Crystal; Space group; Case; Theory; Lowest optical phonon at the zone centre (negative if imaginary) [cm⁻¹]
CaH2O2; -; sheet, -1.5% biaxial strain in its plane; PET-OMat-S (machine-learned potential); 239.4
Cu2NiSn; No. 38; -; SevenNet-0 (machine-learned potential); 64.80
ordered Mg0.5Hg0.5Se; No. 156; -2.25% strain along [1-100], no Poisson relaxation; SevenNet-l3i5 (machine-learned potential); 36.70
AsSbSTe2; -; 2D sheet; SevenNet-l3i5+D3(BJ) (machine-learned potential); 51.52